PET-MAD-S 1.6 (machine-learned potential) run on Sn3As2Se6 (P-3) (remark: without LO-TO splitting) finished: top zone-centre optical mode = 251 cm⁻¹
DFT-PBEsol run on orthorhombic In₂MoTi₃ (Cmmm) (remark: without LO-TO splitting) finished: top zone-centre optical mode = 294 cm⁻¹
MACE-MPA-0 (machine-learned potential) run on tetragonal Au₁₂Mn₃Sc (P4/mmm) (remark: not the ground state; without LO-TO splitting) finished: top zone-centre optical mode = 184 cm⁻¹
SevenNet-l3i5 (machine-learned potential) run on tetragonal CuPd₇ (I4/mmm) (remark: without LO-TO splitting) finished: top zone-centre optical mode = 193 cm⁻¹
DFT-PBEsol run on monoclinic ordered LaTa₀.₅Nb₀.₅O₄ (C2) (remark: without LO-TO splitting) finished: top zone-centre optical mode = 790 cm⁻¹
BEEF-vdW run on cubic AlMg₂NbO₆ (Fm3̄m) (remark: without LO-TO splitting) finished: top zone-centre optical mode = 924 cm⁻¹
MACE-MPA-0 (machine-learned potential) run on monoclinic Ta₂Ti₃ (C2/m) (remark: doubtful: it relaxed to a cell whose proportions differ from the given one's by over 8%; without LO-TO splitting) finished: top zone-centre optical mode = 189 cm⁻¹
DFT-PBEsol run on hexagonal Al₂CGa (P6₃/mmc) (remark: without LO-TO splitting) finished: top zone-centre optical mode = 612 cm⁻¹
PET-OMat-S (machine-learned potential) run on cubic trimanganese silicide (Pm3̄n) (remark: without LO-TO splitting) finished: top zone-centre optical mode = 389 cm⁻¹
DFT (r2SCAN) run on orthorhombic AuCa₂Pt (Amm2), uniaxial ε_[100] = +2.4%, ε⊥ = 0 (remark: without LO-TO splitting) finished: top zone-centre optical mode = 202 cm⁻¹
PET-OMat-S (machine-learned potential) run on monoclinic AgHf₂SbTi₄ (Pm) (remark: without LO-TO splitting) finished: top zone-centre optical mode = 281 cm⁻¹
PET-MAD-S 1.6 (machine-learned potential) run on tetragonal BaCu₂S₂ (I4/mmm), [110] axis strained uniaxially by -0.75% (remark: without LO-TO splitting) finished: top zone-centre optical mode = 297 cm⁻¹